| Formula | Symmetry | Theory | Index of refraction (n) | Optical birefringence | measured |
|---|---|---|---|---|---|
| NaAlSi3O8 | No. 81 | r2SCAN, of the electrons alone, at long wavelengths | 1.496 | 0.008 | NaAlSi3O8 (albite, P-1): refractive index = 1.529 (average), size of the birefringence = 0.008 |
| NaAl(SO4)2 | P-3 | r2SCAN, of the electrons alone, at long wavelengths | 1.555 | 0.003 | - |
| LiSbS2 | No. 15 | r2SCAN, of the electrons alone, at long wavelengths | 3.054 | 0.612 | - |
| Cu2ZnTiTe4 | Pmn21 | r2SCAN, of the electrons alone, at long wavelengths | 3.610 | 0.219 | - |
| Cs3Ta3O6(BO3)2 | No. 157 | r2SCAN, of the electrons alone, at long wavelengths | 2.026 | 0.026 | - |
| NaMgBN2 | No. 129 | r2SCAN, of the electrons alone, at long wavelengths | 1.690 | 0.162 | - |
| Cs2SbF7 | No. 225 | r2SCAN, of the electrons alone, at long wavelengths | 1.600 | 0.000 | - |
| Ti2SnO6 | No. 15 | r2SCAN, of the electrons alone, at long wavelengths | 2.334 | 0.070 | - |
| MgSO4 | No. 141 | r2SCAN, of the electrons alone, at long wavelengths | 1.623 | 0.044 | MgSO4 (phase not stated): refractive index = 1.56 (293 K) |
| CuGaCl4 | No. 112 | r2SCAN, of the electrons alone, at long wavelengths | 1.781 | 0.068 | - |
| MgO | Fm-3m | r2SCAN, of the electrons alone, at long wavelengths | 1.731 | 0.000 | refractive index = 1.7 (at 2200 nm, 298 K) |
| Y3O4Br | No. 166 | r2SCAN, of the electrons alone, at long wavelengths | 1.991 | 0.047 | - |